Computed values

Calculations on the reaction N2* → 2 N* on Si-terminated MnP-type RhSi(011) (axes b < a < c) with rev-vdW-DF2 (remark: not checked against measurements) yield a reaction energy with each species adsorbed separately of 1.48 eV.
Calculations on L12 Rh3Ti with PBEsol + Boltzmann transport (remark: the same calculation in r2SCAN missed its lab check) yield a phonon-limited electron mean free path at 295 K, calculated as ρλ divided by the phonon-limited resistivity of 6.13 nm and a current-weighted average mean free path of electrons at 295 K of 7.40 nm.